Calculated properties

With r²SCAN+rVV10, we obtain for polar orthorhombic (Pca21) HfO2 with Ti on 12.5% of the cation sites (epitaxially strained to the (111) plane of the polar phase at +2% biaxial strain, in its own lowest-energy orientation, single Hf28Ti4O64 SQS) an average AIM (Bader) charge of Ti of 2.36 e, an average AIM (Bader) charge of Hf of 2.73 e and an average AIM (Bader) charge of O of -1.34 e.